KAg₂SbSe₄ [I4̄2m, No. 121], (100) surface plane, film thickness 10.5 Å by HSE06 hybrid DFT (remark: doubtful: the cells may differ in a second way, such as a distortion that only some of them made, so their differences needn't come from the stated change) → mean NN distance 2.628 Å
YScN₂ [R3̄m, No. 166], (101̄0) surface plane, film thickness 5.7 Å by r2SCAN meta-GGA → mean NN distance 2.071 Å, z_max − z_min of the slab's atomic positions 4.821 Å, minimum interatomic distance 1.963 Å
TaRu2 [I41/amd], (001) surface, 12.0 Å film by r2SCAN meta-GGA → mean NN distance 2.669 Å, z_max − z_min of the slab's atomic positions 10.06 Å, minimum interatomic distance 2.621 Å
TaNb₂Al [P4/mmm, No. 123], (110) surface plane, film thickness 11.9 Å by r2SCAN meta-GGA → mean NN distance 2.782 Å, z_max − z_min of the slab's atomic positions 10.12 Å, minimum interatomic distance 2.724 Å
Ta₇Ni₆ [R3̄m, No. 166], (101̄1) surface plane, film thickness 12.5 Å by r2SCAN meta-GGA → mean NN distance 2.521 Å, z_max − z_min of the slab's atomic positions 11.79 Å, minimum interatomic distance 2.328 Å
CdSiN₂ [I4̄2d, No. 122], (110) surface plane, film thickness 16.9 Å by HSE06 hybrid DFT → mean NN distance 1.849 Å, z_max − z_min of the slab's atomic positions 15.92 Å, minimum interatomic distance 1.640 Å
Ni₂CuAl₂ [R3m, No. 160], (112̄0) surface plane, film thickness 9.3 Å by r2SCAN meta-GGA → mean NN distance 2.412 Å, z_max − z_min of the slab's atomic positions 8.305 Å, minimum interatomic distance 2.308 Å
TaNb2Mo5 [I4/mmm], (100) surface, 9.0 Å film by r2SCAN meta-GGA → mean NN distance 2.688 Å, z_max − z_min of the slab's atomic positions 6.715 Å, minimum interatomic distance 2.613 Å
Ca₂AgN [Cmcm, No. 63], (110) surface plane, film thickness 10.4 Å by DFT (PBEsol) → mean NN distance 2.395 Å, z_max − z_min of the slab's atomic positions 8.905 Å, minimum interatomic distance 2.175 Å
Rh₂AgGa₂ [P4/mbm, No. 127], (100) surface plane, film thickness 7.1 Å by r2SCAN meta-GGA → mean NN distance 2.532 Å, z_max − z_min of the slab's atomic positions 5.730 Å, minimum interatomic distance 2.465 Å
Sc₃Pt₂Ga₃ [P6̄2m, No. 189], (101̄0) surface plane, film thickness 6.1 Å by r2SCAN meta-GGA → mean NN distance 2.669 Å, z_max − z_min of the slab's atomic positions 4.369 Å, minimum interatomic distance 2.633 Å
Au3Ag2In [Pmmn], (100) surface, 9.6 Å film by r2SCAN meta-GGA → mean NN distance 2.865 Å, z_max − z_min of the slab's atomic positions 7.805 Å, minimum interatomic distance 2.850 Å